Computed values

r2SCAN predicts that an O vacancy in a stack of monoclinic HfO2(010) sandwiched between Mo(110) electrodes (site in the monoclinic-phase HfO2 film with 4 Hf bonds, 6.6 Å from the electrode's outermost plane at interface 2, 9.4×10¹³ cm⁻²) (remark: one site in one model; only metastable here) has a charge state at the electrode Fermi level of 0.00 e, a number of electrons the electrode gains from the defect, from Bader analysis of 0.02 and a shortest cross-vacancy Hf-Hf distance of 3.35 Å.